amorphous SiO2 of low density, one H2 molecule, at one cell's bottleneck, in a ring of 9 Si and 9 O atoms, centred 2.32 Å from the nearest atom of the undisturbed glass, closest contact H to O 2.15 Å by r2SCAN on r2SCAN+rVV10 geometries (remark: not checked against measurements; the glass is a bond-switching model) → barrier to permeation (highest point of the easiest path through the glass, relative to the free gas) 0.26 eV, barrier to diffusion (highest point of the easiest path through the glass, relative to the lowest site) 0.30 eV
bare (100) face of W, one impact of a neutral 8 eV He atom, incident along the normal, on a line that passes 1.18 Å from W at the top and 1.37 Å from W 1.5 Å below the top, slab at 0 K by r2SCAN molecular dynamics (remark: not checked against measurements; one trajectory, not a mean) → kinetic energy of the reflected He 6.89 eV, share of its energy that the reflected He keeps 86.2 %, exit angle of the reflected He (from the normal) 20 degrees, scattering angle of the reflected He (from its incident direction) 160 degrees
an isolated pair of neutral V and Kr atoms, lowest electronic state found, spin-unrestricted by scalar-relativistic r2SCAN → net number of unpaired spins (0.25 Å apart) 1, net number of unpaired spins (0.3 Å apart) 3, net number of unpaired spins (0.35 Å apart) 1, net number of unpaired spins (0.4 Å apart) 1, net number of unpaired spins (0.45 Å apart) 1, net number of unpaired spins (0.5 Å apart) 1
aqueous reaction H3PO4 + H4O4Si2 (SMILES O[Si]1(O)O[SiH2]O1) → Si(OH)2(OSiH2OH)(OP(O)(OH)2), 1 M in pure H2O, no dissociation, no explicit solvent waters by LC-ωPBE-D3(BJ)/SMD//B3LYP-D4 (remark: checked against only a few measurements) → Gibbs energy of reaction at 25 °C -85.6 kJ/mol
glassy Na2Si2O5, reaction Na-O + H2O → Na-OH + H-O of one molecule with one Na-O bond, at one 2.2 Å bond picked as typical, with the attacked Na bonded to 6 O, and the leaving O to 1 Si and 3 Na at angles of 93°, 103° and 124° to the bond, in the product by r2SCAN+rVV10 (remark: a learned potential made the glass; other bonds change too; the attacked bond doesn't fully break) → distance from the attacked Na to the leaving O 2.27 Å, distance from the attacked Na to the molecule's O 2.33 Å, distance from the molecule's O to the transferred H 3.43 Å, distance from the leaving O to the transferred H 0.98 Å
gaseous HfCpH2, name: (cyclopentadienyl)dihydridohafnium by ωB97X-D3(BJ) → shortest Hf-C distance (center to ligand) 2.411 Å, longest Hf-C distance (center to ligand) 2.536 Å, shortest Hf-H distance (center to ligand) 1.885 Å, longest Hf-H distance (center to ligand) 1.907 Å, smallest Cp-Hf-H angle 110 degrees, largest Cp-Hf-H angle 132 degrees
LuRu in Pm-3m by r2SCAN meta-GGA (remark: not checked against measurements) → share of the projected density of states at the Fermi level (Lu s orbitals) 6 %, share of the projected density of states at the Fermi level (Lu p orbitals) 2 %, share of the projected density of states at the Fermi level (Lu d orbitals) 28 %, share of the projected density of states at the Fermi level (Lu f orbitals) 1 %, share of the projected density of states at the Fermi level (Ru s orbitals) 4 %, share of the projected density of states at the Fermi level (Ru p orbitals) 3 %
gas-phase reaction Mo(C6H6)2 → Mo(C6H6) + C6H6 by a collision-limit estimate on ωB97M-V//PBE0-D3(BJ) with Lindemann falloff (remark: not checked against measurements; unsure, as CCSD(T) disagrees) → log10 of an upper bound on the rate constant in s⁻¹ (300 °C, in 100 Pa of N2) -10.8
electron-attachment-induced OH loss from gas-phase NbO(OH) giving NbO⁻ by r2SCAN-D4//ωB97X-D3(BJ) (remark: not checked against measurements) → thermochemical threshold energy at 0 K 3.77 eV
nickel silicide (Ni2Si) in Pnma, (101) facet, outer planes as cut: Si/Ni/Ni/Si at depths of 0.0/0.3/1.1/1.4 Å, axes: 5.0 × 3.7 × 7.0 Å by RPBE//rev-vdW-DF2 (remark: not checked against measurements) → work function 4.34 eV [experimental value: Ni2Si (Pnma): work function = 4.94 eV]
isolated system of two neutral bromine atoms, lowest state found, referenced to the free atoms by scalar-relativistic r2SCAN (remark: not checked against measurements) → interaction energy (0.3 Å apart) 7900.9 eV, interaction energy (0.35 Å apart) 5321.2 eV, interaction energy (0.4 Å apart) 3713.8 eV, interaction energy (0.45 Å apart) 2646.0 eV, interaction energy (0.5 Å apart) 1948.7 eV, interaction energy (0.6 Å apart) 1097.7 eV
SrTiO3 with the perovskite structure, (001) film at 0% biaxial strain, space group Cc, pseudocubic axes a ≤ b by DFT (PBEsol) (remark: the same calculation in PBEsol on the r2SCAN+rVV10 structure missed its lab check; its symmetry isn't settled) → optical permittivity along a 6.11, optical permittivity along b 6.11, optical permittivity along c 6.12
gas-phase abstraction pathway from SnCl4 + SiH3 to SnCl3 + SiH3Cl by PBE0-D3(BJ)//ωB97X-D3(BJ) (remark: the same calculation in ωB97M-V missed its lab check on activation energies) → activation enthalpy at 298 K (from separated reactants, doublet path) -6.2 kJ/mol
the aqueous equilibrium [Ag(H2O)4]⁺ + NH3 ⇌ [Ag(NH3)(H2O)]⁺ + 3 H2O by r2SCAN-D4/SMD//B3LYP-D4 with 12 explicit outer waters (remark: the same calculation in ωB97M-V/SMD missed its lab check; the method's mean absolute error on like measurements is 1.9 log units) → log10 of the binding constant at 25 °C 3.7
neutral Nb atom interacting with a neutral Cs atom in vacuum, lowest-energy electronic solution found, head-on encounter, energy as ECM by scalar-relativistic Hartree-Fock (remark: not checked against measurements) → distance of closest approach (at 1000 eV) 0.714 Å, distance of closest approach (at 3000 eV) 0.510 Å
tungsten carbide (W2C) in P-31m, vacancy-assisted Co migration, occupying the W lattice site, associated with a missing W atom by PBEsol on r2SCAN geometries (remark: not checked against measurements; a lower path may be missing; activation energies built on it missed their lab check) → migration barrier (along [001]) 2.89 eV, upper bound on the migration barrier (in all three dimensions) 2.89 eV, top of the highest hop in which the guest moves (above the lowest guest-vacancy pair) 1.98 eV